At the LAK on r²SCAN geometries level, tellurium-doped Si₃Ge (P-4m2) containing 2.5×10²⁰ cm⁻³ of substitutional Te_Si (0.694% of that sublattice) (ordered alloy, charge-neutral dopants repeated periodically, Si_2Ge_2-coordinated site, cell at the pristine-host r2SCAN lattice, site symmetry mm2 (C2v), spin-orbit omitted) (remark: not checked against measurements; another form is close in energy, and other methods may prefer it; its carriers are neither clearly free nor bound) shows a Γ→Z conduction valley energy at fraction 0.33 relative to the conduction band edge (undoped host) of 0.156 eV and a doping-induced change in the energy of the conduction valley at 0.33 of the way along Γ→Z relative to the CBM of 0.002 eV.
According to LAK on r²SCAN geometries, thallium-doped Si₃Ge (P-4m2) containing 7.5×10²⁰ cm⁻³ of substitutional Tl_Si (2.08% of that sublattice) (ordered alloy, charge-neutral dopants repeated periodically, Si_2Ge_2-coordinated site, cell at the pristine-host r2SCAN lattice, site symmetry mm2 (C2v), spin-orbit omitted) (remark: not checked against measurements; another form is close in energy, and other methods may prefer it) has a Γ→Z conduction valley energy at fraction 0.33 relative to the conduction band edge (undoped host) of 0.156 eV and a doping-induced change in the energy of the conduction valley at 0.33 of the way along Γ→Z relative to the CBM of 0.003 eV.
At the r2SCAN meta-GGA level, Si3Ge (P-4m2) with In on 0.521% of the Si sites (1.9×10²⁰ cm⁻³) (ordered alloy, periodic array of neutral dopants, site beside 2 Si and 2 Ge, at the undoped r2SCAN lattice, site symmetry mm2, no spin-orbit coupling) (remark: not checked against measurements; another form is close in energy, and other methods may prefer it) shows a Γ→Z conduction valley energy at fraction 0.33 relative to the conduction band edge (undoped host) of 0.189 eV and a doping-induced change in the energy of the conduction valley at 0.33 of the way along Γ→Z relative to the CBM of 0.003 eV.